First-principles data

* bixbyite In2O3, Te_{O} center, overall spin moment 1 μB when the defect charge is +5, 0 μB when it is +4: HISS (remark: one charge is never the lowest (negative U); it has rearranged away from the named sites; an unsure charge correction; such barriers missed their lab check, and real ones can be far lower) electron capture barrier from Marcus theory (initial charge state +5) 0.59 eV
* wurtzite GaN (P63mc, hexagonal), v_{N}–Be_{Ga} pair, overall spin moment 1 μB when the defect charge is +1, 0 μB when it is 0: DFT (r2SCAN) (remark: one charge is never the lowest (negative U); from an extrapolated curve; such barriers missed their lab check, and real ones can be far lower) electron capture barrier from Marcus theory (initial charge state +1) 0.42 eV, Marcus-theory energy barrier to hole capture, initial charge 0 0.07 eV